{"compound": "amorphous indium gallium zinc oxide with an atomic ratio of In:Ga:Zn = 10:1:1", "system": "In atom (bonded to 5 O and 1 H; to 6 O without the defect; 1.93 Å from the defect) at an O vacancy holding two H (charge 0; as two H on metals; the missing O was bonded to 2 In, 1 Ga and 1 Zn; nearest metals Ga at 2.2 Å, Zn at 2.2 Å, In at 2.2 Å, In at 2.3 Å and In at 3.6 Å)", "method": "HSE06 on r²SCAN geometries", "remark": "such values missed their lab check, which had only other elements; a learned potential made the glass", "C_Q(¹¹⁵In) [MHz]": -145}
{"compound": "amorphous HfO₂ surface with an OH density of 6.7 nm⁻²", "system": "reaction O-H* + HfCp2Cl2 → O-Hf(C5H5)Cl2* + CpH (HfCp2Cl2 = dichlorobis(cyclopentadienyl)hafnium) at a full inhibitor layer of acetic acid (bound by AcOH + OH* → C2H3O2* + H2O; 6.7 per nm²), less one molecule per cell,, surface cell area 1.19 nm², p = 10 Pa", "method": "transition-state theory on ωB97M-V//r²SCAN+rVV10", "remark": "not checked against measurements; a surface atom is drawn up, over an unknown barrier; from a constrained structure, not a true saddle; one patch of a glass that a learned potential made; the true top may be higher; with estimated vibrations", "Arrhenius activation energy of the reaction from the adsorbed state at 250 °C [eV]": 1.42, "log10 of the surface reaction rate constant relative to the adsorbed state, k in s⁻¹, T = 250 °C": -2.0, "log10 kr (reverse reaction, kr in s⁻¹) at 250 °C": -2.8, "decadic logarithm of the reaction probability per incident molecule at 250 °C": -12.3}
{"compound": "SiO₂/relaxed Si₀.₇₅Ge₀.₂₅(001)", "system": "Si atom (bonded to 3 Si at 2.36 to 2.37 Å and 1 Ge at 2.39 Å; 8.8 Å into the Si0.75Ge0.25 from the interface) in a stack", "method": "HSE06", "remark": "one small model of the interface; the alloy is an ordered stand-in", "IAO partial charge on Si in the ground state [e]": 0.02}
{"compound": "aqueous etch step in which H₃PO₄ breaks the Si-O bond of the Al-silicate cluster Si(OH)₃-OAl(OH)₂(H₂O)", "system": "3 extra explicit H2O, [etchant] = 1 M, associative pathway", "method": "PBE0-D3(BJ)/SMD//B3LYP-D4", "remark": "this method missed its lab check; includes the metal's uptake of water; the metal may hold too few waters; forms with a further bridge, which can be much lower, were left out", "Gibbs free energy change from the separated reactants to the product complex at 25 °C [kJ/mol]": -19.7}
{"compound": "rupture of the Si–N linkage upon HF₂⁻ attack on Si(NH₂)₃–NHSiH₃ (a molecular model of silicon nitride) in aqueous media", "system": "3 additional explicit water molecules, 1 M etchant, associative pathway, not the lowest path found", "method": "ωB97M-V/SMD//B3LYP-D4", "remark": "this method missed its lab check; ωB97M-V's Si-N barriers are far below those from measured etch rates", "Gibbs free energy barrier at 25 °C (largest rise from the reactants or any preceding minimum) [kJ/mol]": 75.0}
{"compound": "model native oxide of W: a-WO₃, 4.1 OH nm⁻²", "system": "reaction Hacac → acac* + H* (by O-H scission; Hacac = acetylacetone (enol)), surface cell area 1.46 nm², p = 10 Pa", "method": "transition-state theory on rev-vdW-DF2//r²SCAN+rVV10", "remark": "this method missed its lab check on sticking probabilities; from a constrained structure, not a true saddle; one patch of a glass that a learned potential made; the product can fall back, so it assumes a further step that takes 1 s; with estimated vibrations", "log10 of the net turnover frequency in s⁻¹ at 150 °C, neglecting competing reactions": -2.9, "log10 of the net turnover frequency in s⁻¹ at 250 °C, neglecting competing reactions": -5.2, "log10 of the net turnover frequency in s⁻¹ at 350 °C, neglecting competing reactions": -6.7, "log10 of the net turnover frequency in s⁻¹ at 450 °C, neglecting competing reactions": -7.8}
{"compound": "ZrGe₂", "space_group": "Cmcm, #63", "system": "at the r2SCAN equilibrium geometry, lattice constants ordered c < a < b", "method": "LAK + Boltzmann transport with a constant mean free path", "remark": "not checked against measurements", "Δρ⊥/ρ0 (orbital, averaged over three axes, Bλ = 100 T·nm) [%]": 2.6, "Δρ⊥/ρ0 (orbital, averaged over three axes, Bλ = 1000 T·nm) [%]": 66, "longitudinal orbital MR (three-axis average, field × mean free path = 100 T nm) [%]": 1.5, "longitudinal orbital MR (three-axis average, field × mean free path = 1000 T nm) [%]": 35}
{"compound": "3C-SiC", "system": "platinum-on-carbon substitution, +2 charge state, 1 × 10²⁰ defects per cm³, excluding phonon scattering by free carriers", "method": "PBEsol (partly with r²SCAN force constants) + T-matrix and Boltzmann transport", "remark": "the same calculation in r2SCAN missed its lab check on dopants that give free carriers; the defect's scattering is probably a little low; from a small supercell, whose images affect the defect strongly", "avg. phonon-defect scattering rate (ΔIFC only, f = 2 THz) [ns⁻¹]": 0.14, "avg. phonon-defect scattering rate (ΔIFC only, f = 3 THz) [ns⁻¹]": 0.86, "avg. phonon-defect scattering rate (ΔIFC only, f = 4 THz) [ns⁻¹]": 4.6, "avg. phonon-defect scattering rate (ΔIFC only, f = 6 THz) [ns⁻¹]": 150, "avg. phonon-defect scattering rate (ΔIFC only, f = 8 THz) [ns⁻¹]": 110, "avg. phonon-defect scattering rate (ΔIFC only, f = 12 THz) [ns⁻¹]": 81}